Calculated properties

When a (010)-oriented surface of Fe2Zr3Si4 (C2/m) (5.8 Å thick) is calculated with DFT (r2SCAN), the average DOS within approximately ±0.2 eV of the Fermi level is 0.450 states/eV per atom, the spin polarisation of the electronic states near the Fermi level is -2.58 % and the largest local spin magnetic moment μ_spin is 2.764 μB.

We ran vdW-DF2 on a (001)-oriented surface of CoNiSi2 (P21) (8.8 Å thick) and found that its average DOS within approximately ±0.2 eV of the Fermi level is 0.494 states/eV per atom.

We ran HISS+SOC on a (110) film of LuCd (about 13 Å thick, with In for the outermost Cd) and found that its average DOS within approximately ±0.2 eV of the Fermi level is 0.556 states/eV per atom.

When a (11-20)-oriented surface of IrRh2CoAl4 (R-3m) (10.4 Å thick) is calculated with hybrid DFT (HSE06), the average DOS within approximately ±0.2 eV of the Fermi level is 0.334 states/eV per atom.

We ran hybrid DFT (HSE06) on a (001) slab of ScNiAl2 (~13 Å thick, outermost Al replaced by Sn) (remark: doubtful: the average over energy may be far from the value at the Fermi level itself, and can even change the other way) and found that its average DOS within approximately ±0.2 eV of the Fermi level is 0.554 states/eV per atom.

We ran DFT-LDA on a (001)-oriented surface of Sn4S5 (I4/m) (8.3 Å thick) and found that its average DOS within approximately ±0.2 eV of the Fermi level is 0.465 states/eV per atom.

When a (10-11) slab of ZrB2 (thickness ≈ 13 Å) is calculated with vdW-DF3-opt1, the average DOS within approximately ±0.2 eV of the Fermi level is 0.222 states/eV per atom.

We ran DFT (r2SCAN) on a (010)-oriented surface of WSb2S (C2/m) (7.9 Å thick) and found that its average DOS within approximately ±0.2 eV of the Fermi level is 0.508 states/eV per atom.

When the (10-11) surface of Co2Cu2Al (R-3m) (8.8 Å film) is calculated with HSEsol, the average DOS within approximately ±0.2 eV of the Fermi level is 0.184 states/eV per atom, the spin polarisation of the electronic states near the Fermi level is 16.87 % and the largest local spin magnetic moment μ_spin is 1.997 μB.

When a (110)-oriented surface of Sc4AgZn (P4/mmm) (6.9 Å thick) is calculated with mBEEF, the average DOS within approximately ±0.2 eV of the Fermi level is 1.313 states/eV per atom.

We ran HISS+SOC on a (100)-oriented surface of BaPd2Sn2 (P4/nmm) (9.5 Å thick) and found that its average DOS within approximately ±0.2 eV of the Fermi level is 0.455 states/eV per atom.

When a sheet of CaC12 (P6/mmm) (1 layer) is calculated with SCAN+rVV10, the average DOS within approximately ±0.2 eV of the Fermi level is 0.182 states/eV per atom.

When a (10-10)-oriented surface of Sc3RhGa3Si2 (P-62m) (5.7 Å thick) is calculated with DFT (r2SCAN), the average DOS within approximately ±0.2 eV of the Fermi level is 0.508 states/eV per atom.

When a (001)-oriented surface of Nb4Ru5Ir (P-1) (12.2 Å thick) is calculated with r2SCAN+SOC, the average DOS within approximately ±0.2 eV of the Fermi level is 0.776 states/eV per atom.

We ran r2SCAN+SOC on the (110) surface of MoP (I41md) (4.5 Å film) and found that its average DOS within approximately ±0.2 eV of the Fermi level is 0.856 states/eV per atom.

When a (101)-oriented surface of Y3Ge2 (P4/mbm) (7.3 Å thick) is calculated with DFT (r2SCAN), the average DOS within approximately ±0.2 eV of the Fermi level is 0.834 states/eV per atom.

We ran SG4 on a (110)-oriented surface of CaLa3Pt2 (Pmc21) (4.3 Å thick) and found that its average DOS within approximately ±0.2 eV of the Fermi level is 1.013 states/eV per atom.

When a (001)-oriented surface of TaMoB (Cmcm) (7.9 Å thick) is calculated with DFT (PBEsol), the average DOS within approximately ±0.2 eV of the Fermi level is 0.704 states/eV per atom.

When a (10-10)-oriented surface of Ca6NiAs2 (P-62m) (6.8 Å thick) is calculated with r2SCAN+rVV10, the average DOS within approximately ±0.2 eV of the Fermi level is 0.631 states/eV per atom.

We ran OFR2 on YbCuAs2 (P4/nmm) and found that its average DOS within approximately ±0.2 eV of the Fermi level is 0.258 states/eV per atom.

We ran hybrid DFT (HSE06) on a (010)-oriented surface of Y5ZrN6 (C2/m) (15.3 Å thick) and found that its average DOS within approximately ±0.2 eV of the Fermi level is 0.206 states/eV per atom.

We ran DFT (r2SCAN) on a (110)-oriented surface of WTiO4 (I41md) (4.7 Å thick) and found that its average DOS within approximately ±0.2 eV of the Fermi level is 0.421 states/eV per atom.

When Mn3Co5Ni2 (P4/mmm) is calculated with hybrid DFT (HSE06) (remark: not the ground state), the average DOS within approximately ±0.2 eV of the Fermi level is 0.289 states/eV per atom, the spin polarisation of the electronic states near the Fermi level is -31.64 % and the largest local spin magnetic moment μ_spin is 3.829 μB.

We ran HSE12s on a (100)-oriented surface of BaCaSb (P4/nmm) (12.3 Å thick) and found that its average DOS within approximately ±0.2 eV of the Fermi level is 0.881 states/eV per atom.